First-principles data

Crystal; Symmetry; System; Theory; Remark; Calculated band gap [eV]
rhombohedral Na2CsAs; No. 166; -; AM05; doubtful: the gap is so narrow that the bands may be crossed or inverted; 0.13
tetragonal Pt3Nb; No. 139; +2.4% (001) biaxial strain; AM05; -; 0.00